Calculated properties

MnNi3S4 (manganese nickel sulfide) in #215, -2.25% isotropic strain within the (110) plane
functional: v2-sregTM
N(E) within ~0.2 eV of EF: 0.563 states/eV per atom

V-Fe-Co-Ga compound VFeCoGa in #216, -0.8% isotropic strain within the (001) plane
functional: PBEsol+SOC
N(E) within ~0.2 eV of EF: 0.814 states/eV per atom
maximum site-projected spin moment: 0.548 Bohr magnetons
largest magnitude of the atomic orbital moment μL: 0.004 Bohr magnetons

Mg-Cu-Al compound Mg2Cu2Al in #71
functional: EAM (force field)
lowest optical phonon frequency at Γ (imaginary shown as negative): -58.79 cm-1

MgPb2SnTe4 (magnesium lead tin telluride) in #10
functional: DFT (PBEsol)
modulus of rigidity (Hill average): 25.40 GPa
Young's modulus (Voigt–Reuss–Hill average): 64.42 GPa
VRH Poisson's ratio: 0.268
vL (polycrystal): 3.347 km/s
S-wave velocity of the polycrystalline material: 1.883 km/s
θD^el: 198.7 K

CeCo2P2 (cerium cobalt phosphide) in #139
functional: DFT (PBEsol)
lowest optical phonon frequency at Γ (imaginary shown as negative): 162.1 cm-1

wurtzite ZnTe in P63mc, +3% biaxial strain in the (11-20) plane
functional: DFT (PBEsol)
strain energy Es: 14.57 meV atom⁻¹
mean in-plane stress σ∥ (positive = tensile): 2.724 GPa

AlIn3AsSb3 in #160
functional: DFT (PBEsol)
C44: 20.74 GPa
VRH Poisson's ratio: 0.291
Vickers hardness (empirical model): 3.499 GPa
vL (polycrystal): 3.840 km/s
S-wave velocity of the polycrystalline material: 2.084 km/s
θD^el: 219.0 K

V4W in R-3m, at 12 GPa
functional: DFT (r2SCAN)
lowest optical phonon frequency at Γ (imaginary shown as negative): 196.1 cm-1

Al2PSbO8 in Cmmm
functional: hybrid DFT (HSE06)
atomic volume: 9.0 Å3/atom

Mg-Ti-Rh compound Mg3TiRh4 in #123
functional: WC
N(E) within ~0.2 eV of EF: 0.390 states/eV per atom

InAgTe2O8 in #12
functional: hybrid DFT (HSE06)
Te-site bond length averaged over the 4 nearest neighbours: 1.810 angstrom

CaS2 (calcium sulfide) in #140
functional: DFT-LDA
C13: 30.69 GPa
C33: 115.3 GPa
C44: 40.83 GPa
VRH Poisson's ratio: 0.238
vL (polycrystal): 6.538 km/s
S-wave velocity of the polycrystalline material: 3.834 km/s

CsRb3Cl8 (cesium rubidium chloride) in #8
functional: PET-OMAD-S (machine-learned potential)
lowest optical phonon frequency at Γ (imaginary shown as negative): 24.76 cm-1

Sc-Cu compound ScCu3 in #194
functional: DFT (PBEsol)
atomic volume: 13.9 Å3/atom

Li-Hf-Pt-Al compound LiHfPtAl in #216
functional: DFT (PBEsol)
C44: 113.3 GPa
VRH Poisson's ratio: 0.261
vL (polycrystal): 4.844 km/s
S-wave velocity of the polycrystalline material: 2.756 km/s
θD^el: 366.5 K

Zr-Ti-Al compound ZrTiAl6 in #187
functional: PET-OMat-S (machine-learned potential)
atomic volume: 16.7 Å3/atom

Zn6SeSTe4 in #23
functional: DFT (PBEsol)
remark: without LO-TO splitting
top zone-centre optical mode: 273 cm-1

Cd2TlBO3BrCl in #146
functional: DFT-LDA
remark: doubtful: it includes the strain energy of another functional's geometry
enthalpy of formation: -1.54 eV per atom

LiHf2Ti in P4/mmm
functional: RPA@r2SCAN
enthalpy of formation: 0.19 eV per atom

Rh-Mg-In compound Rh3Mg2In in #164
functional: DFT (PBEsol)
crystal density: 8.614 g cm⁻³
mean distance to the closest neighbouring atom: 2.676 angstrom
a: 4.415 angstrom
lattice constant c: 5.391 angstrom
mean interatomic distance between indium and its 8 nearest neighbouring atoms: 2.701 angstrom
mean interatomic distance between magnesium and its 8 nearest neighbouring atoms: 2.701 angstrom

La-Zr-Bi compound LaZrBi in #129
functional: rVV10
computed energy band gap: 0.00 eV

Pd3CuAg2O6 (palladium copper silver oxide) in #10
functional: hybrid DFT (HSE06)
remark: without LO-TO splitting
top zone-centre optical mode: 627 cm-1

Rh2LaB2N in #139
functional: DFT (PBEsol)
C33: 349.2 GPa
C44: 75.80 GPa
VRH Poisson's ratio: 0.320
vL (polycrystal): 6.269 km/s
S-wave velocity of the polycrystalline material: 3.228 km/s
θD^el: 465.8 K

Na6OSe2 in #164
functional: DFT (PBEsol)
low-frequency dielectric constant: 15.3